Computed values

## bare θ-TaN(0001), ending in Ta, surface Ta atom (bonded to 3 N, and to 2 O and C of the adsorbate; 0.1 Å above the adsorbate-free surface's top heavy atom) beside reacted HCOOH (split into CH2O (on Ta) and O (on Ta)), θ = 1.12 nm⁻²
r2SCAN ΔSCF on r2SCAN+rVV10 geometries results
remark: its lab check passed, but had no case like this; the surface is metastable, as it has a lower form; its calibration, in a metal, may not carry over; other products may be lower
binding energy of the Ta 4f7/2 photoemission line (zero at the Fermi level, calibrated using one measured line): 23.29 eV

## pristine Ta(110), surface Ta atom (bonded to 10 Ta, and to N of the adsorbate; 0.4 Å above the adsorbate-free surface's top heavy atom) beside intact adsorbed SiMe3(NHSiMe3), θ = 0.81 nm⁻²
RPBE ΔSCF on r2SCAN+rVV10 geometries results
remark: its lab check passed, but had no case like this
binding energy of the Ta 4f7/2 photoemission line (zero at the Fermi level, calibrated using one measured line): 22.37 eV
Ta 4f7/2 chemical shift referenced to the substrate's own Ta 4f7/2 line: 0.80 eV

## pristine W(110), Ta atom (bonded to 5 N, and to 3 W of the surface) of intact adsorbed Ta(NMe2)5, θ = 0.88 nm⁻²
r2SCAN ΔSCF on r2SCAN+rVV10 geometries results
remark: its lab check passed, but had no case like this; partly dissociated, with a bond stretched by over 18%; its calibration, in a metal, may not carry over; at best metastable, as a reacted form is lower; less sure for a transition metal in a compound
binding energy of the Ta 4f7/2 photoemission line (zero at the Fermi level, calibrated using one measured line): 23.90 eV

## 2×1-reconstructed Si(100) slab with both atoms of every dimer singly F-terminated, Ta atom (in C8H24N4Ta; bonded to 4 N, and to F of the surface) of reacted Ta(NMe2)5 (split into C8H24FN4Ta (with F from the slab, with no bond to the surface) and C2H6N (on Si)), θ = 0.85 nm⁻²
r2SCAN ΔSCF on r2SCAN+rVV10 geometries results
remark: its lab check passed, but had no case like this; its calibration, in a metal, may not carry over; other products may be lower; less sure for a transition metal in a compound
Ta 4f7/2 BE (vs. E_vac of the adsorbate-free surface, one-point calibration to experiment): 30.33 eV